Calculated properties

| compound | symmetry | system | functional | work function [eV] |
|---|---|---|---|---|
| (11-20) Sc4Au2AgGa surface | R-3m, no. 166 | 11.9 Å thick layer | DFT-PBEsol | 3.81 |
| SrNi2Ga2 | - | slab cut parallel to the (001) plane, about 9 Å thick, orientation given in the ordered crystal's axes, with rhodium in place of the outermost nickel | DFT-r2SCAN | 3.49 |
| (100) Fe4Pt4Ni surface | I4/mmm, no. 139 | 16.1 Å thick layer | DFT (LDA) | 4.86 |
| (11-20) HfZr2TiN4 surface | P-6m2, no. 187 | 7.7 Å thick layer | DFT-PBEsol | 3.78 |